First-principles data

Crystal  Case  Functional  Remark  ΔBE(In 3d) relative to the In mean in the defect-free film [eV]
low-density amorphous InGaZnO4 (5.53 g/cm³)  In atom (neighbours O at 2.01, 2.01, 2.03, 2.23 and 2.27 Å; nearest metal In at 3.08 Å), defect-free quenched configuration #5  HSE06 ΔSCF on r2SCAN geometries  not checked against measurements; a learned potential made the glass  -0.11